Calculations on rhombohedral La$_{2}$FeAlO$_{6}$ (R-3) ([1-100] axis strained by +2.4%, remaining dimensions unchanged) with GGA-PBEsol (remark: doubtful: the cells may be in different spin or electronic states, so their differences needn't come from the stated change) yield a calculated band-gap energy of 0.47 eV.
Calculations on Co2Ag (I4/mmm) (-3.6% biaxial strain in the (001) plane) with EAM (force field) yield a cell volume per atom of 13.0 Å^3/atom.
With PET-OMAD-S (machine-learned potential), we obtain for HfMoN2 (P-6m2) a modulus of rigidity (Hill average) of 71.89 GPa, an E$_{VRH}$ of 196.1 GPa, a C11 of 338.4 GPa, a C12 of 240.3 GPa, a C13 of 118.3 GPa and a C33 of 534.2 GPa.
Calculations on Ba2AgSb (Fm-3m) (-1.5% biaxial strain in the (001) plane) with SevenNet-l3i5 (machine-learned potential) yield a lowest zone-centre optic mode frequency (negative when imaginary) of 56.07 cm-1.
Calculations on orthorhombic In$_{2}$PSb (C222) with GGA-PBEsol yield a DOS within ~0.2 eV of E$_{F}$ of 0.419 states/eV per atom and an average electron speed at the Fermi level of 9.123 10⁵ m/s.
Calculations on hexagonal InFeO$_{3}$ (P6$_{3}$/mmc) (biaxially strained by -1% in the (0001) plane) with GGA-PBEsol yield a net spin moment of 0.54 Bohr magnetons per atom.
With DFT-LDA, we obtain for hexagonal MoSSe (P-6m2) (biaxially strained by +1.2% in the (0001) plane) a direction-averaged hole mass m$_{h}$ (harmonic mean) of 0.706 m₀.
With rSCAN, we obtain for ScNbO2 (R-3m) a calculated band-gap energy of 0.00 eV.
Calculations on monoclinic HfZrSe$_{4}$ (P2$_{1}$/m) with GGA-PBE (remark: doubtful) yield a static ε$_{r}$ of 21.8.
Calculations on TaMoS4 (Pm) (-2.4% biaxial strain in the (001) plane) with PBE+D3(BJ) yield a calculated band-gap energy of 0.00 eV.
With PET-OMat-S (machine-learned potential), we obtain for trigonal ZrSi$_{7}$C$_{8}$ (P3m1) a lowest zone-centre optic mode frequency (negative when imaginary) of 38.47 cm-1.
Calculations on Hf2SnGeO8 (Cmmm) (+0.5% biaxial strain in the (001) plane) with SCAN yield a CBM effective mass of 0.35 m₀.
With SevenNet-l3i5 (machine-learned potential), we obtain for tetragonal In$_{6}$P$_{3}$As$_{2}$Sb (P-4m2) (shear strain of +1.5% between the [100] and [001] directions) an elastic strain energy of 0.590 meV/atom and a shear stress of 0.433 GPa.
With r²SCAN, we obtain for inverse spinel magnesium gallate (Imma) a cell volume per atom of 10.1 Å^3/atom.
Calculations on t-tellurium with SevenNet-0 (machine-learned potential) (remark: doubtful: it relaxed to a cell whose proportions differ from the given one's by over 8%) yield an incompressibility of 3 GPa. In experiments on it, the bulk modulus is 23 GPa (298 K, isothermal).
Calculations on tetragonal CdGe$_{4}$Se$_{2}$Te$_{3}$ (I4mm) with PET-OMat-S (machine-learned potential) yield a lowest zone-centre optic mode frequency (negative when imaginary) of -92.70 cm-1.
Calculations on Co (Im-3m) with GGA-PBE (remark: doubtful: the cell is unstable against strain in DFT) yield an incompressibility of 203 GPa. As measured, Co (P63/mmc) has a bulk modulus of 199 GPa.
Calculations on BaSrHfTiO6 (F-43m) with TPSS yield a cell volume per atom of 13.4 Å^3/atom.
Calculations on rhombohedral Li$_{2}$TaNbO$_{6}$ (R3) with r²SCAN (remark: doubtful) yield a CBM effective mass of 1.48 m₀.
With PET-MAD-S 1.6 (machine-learned potential), we obtain for tetragonal SnSiGe$_{2}$ (P-4m2) (-2% uniaxial deformation along [100]) a lowest zone-centre optic mode frequency (negative when imaginary) of 74.44 cm-1.
Calculations on trigonal NbW$_{3}$TiN$_{5}$ (P3m1) with MACE-MPA-0 (machine-learned potential) yield an incompressibility of 409 GPa.
With DFT-LDA, we obtain for tetragonal AgAsO$_{2}$ (P4mm) (with the lattice vectors of AgSbO$_{2}$) an average electron speed at the Fermi level of 2.405 10⁵ m/s.
Calculations on tetragonal RbLiH$_{2}$ (P4/mmm) with r²SCAN yield a CBM effective mass of 0.60 m₀.
With r2SCAN+D3(BJ), we obtain for triclinic SnSeS (P1) (biaxially strained by +1% in the (001) plane) a direction-averaged hole mass m$_{h}$ (harmonic mean) of 0.635 m₀.
With PET-OMat-S (machine-learned potential), we obtain for tetragonal Ba$_{2}$CuMoSe$_{6}$ (I4/m) a C44 of 7.68 GPa, a VRH Poisson's ratio of 0.342, a polycrystalline P-wave velocity of 3.409 km s⁻¹, an aggregate shear-wave velocity V$_{S}$ of 1.673 km s⁻¹ and an elastic Debye temperature θ$_{D}$ of 187.2 K.
Calculations on trigonal WMoS$_{3}$Se (P3m1) with PBE+D3(BJ) (remark: doubtful) yield a static ε$_{r}$ of 12.9.
With GGA-PBE, we obtain for cubic KHgCl$_{3}$ (Pm-3m) a cell volume per atom of 30.4 Å^3/atom.
With GGA-PBE, we obtain for rhombohedral Mn$_{2}$SSe (R-3m) (ferromagnetic (10-10) planes stacked antiferromagnetically) a cell volume per atom of 18.1 Å^3/atom.
With r²SCAN, we obtain for L12 ScGa$_{3}$ (Pm-3m) (with the lattice vectors of ScAl$_{3}$) a DOS within ~0.2 eV of E$_{F}$ of 0.425 states/eV per atom and an average electron speed at the Fermi level of 6.314 10⁵ m/s.
With PET-MAD-S 1.6 (machine-learned potential), we obtain for tetragonal InLiO (P4/mmm) (pressurized to 2.5 GPa) a lowest zone-centre optic mode frequency (negative when imaginary) of 145.5 cm-1.
With optB88-vdW, we obtain for Nb4AlTe8 (F-43m) (remark: doubtful) a DOS within ~0.4 eV of E$_{F}$ of 0.574 states/eV per atom.
With optB88-vdW, we obtain for orthorhombic PtCuAsS$_{2}$ (Cmc2$_{1}$) (remark: doubtful) a DOS within ~0.2 eV of E$_{F}$ of 0.089 states/eV per atom.